Within PBEsol, the (11-20) surface of BaSr2Ca4 (space group P3m1) (10.0 Å film) is found to have a calculated band-gap energy of 0.00 eV.
RbLiGeF6 (space group P312) was studied in SevenNet-l3i5 (machine-learned potential), where its Voigt–Reuss–Hill shear modulus equals 14.04 GPa, its modulus of elasticity (Hill average) equals 36.22 GPa, its elastic stiffness constant C11 equals 52.18 GPa, its elastic stiffness constant C12 equals 21.66 GPa, its elastic stiffness constant C13 equals 17.00 GPa and its elastic stiffness constant C33 equals 44.31 GPa.
NbRu2NiAl2 (space group Amm2) was studied in r2SCAN, where its formation energy per atom equals -0.60 eV/atom.
Within PET-OMat-S (machine-learned potential), a (1 0 1) slab of NiBi4 (space group P4/nbm) (t_film = 9.0 Å) is found to have a surface energy σ of 0.30 J/m².
SrCaZn2Si2 (space group P-3m1) was studied in PET-OMat-S (machine-learned potential), where its Voigt–Reuss–Hill shear modulus equals 39.29 GPa, its modulus of elasticity (Hill average) equals 93.80 GPa, its elastic stiffness constant C11 equals 136.8 GPa, its elastic stiffness constant C12 equals 22.05 GPa, its elastic stiffness constant C13 equals 30.10 GPa and its elastic stiffness constant C33 equals 56.20 GPa.
Within PET-OMat-S (machine-learned potential), Mg2Ga4SnGeN8 (space group Amm2) is found to have a K0 of 140 GPa.
The V(Zr)^{×} defect (site 2 of 2) in Zr3Pd4Sb4 (space group I-42m) (33 atoms/cell) was studied in LDA, where its calculated largest gap near EF equals 0.247 eV and its calculated ε(lowest unoccupied) − ε(highest occupied) equals 0.000 eV.
Within HSE06, the Hf(In)^{×} defect in Hf2InN (space group R3m) (28 atoms/cell) is found to have a DOS within ~0.4 eV of EF of 0.327 states/eV per atom.
Within MS-PBEl, Sc4Ti4SiGe3 (space group I4mm) (remark: doubtful: it includes the strain energy of another functional's geometry) is found to have a formation energy per atom of -0.73 eV/atom.
In2Al3P2As3 (space group C2) was studied in HISS, where its me* equals 0.33 m₀.
Within vdW-DF2, a (1 0 0) slab of MoCoGa (space group I4mm) (t_film = 11.0 Å) (remark: doubtful) is found to have a workfunction of 4.38 eV.
Within r2SCAN, the V(C)^{×} defect in Zr4CO (space group Pnc2) (24 atoms/cell) is found to have an average outward relaxation of the first-neighbor shell around the defect of 0.047 angstrom and a maximum change in position of a host atom of 0.082 angstrom.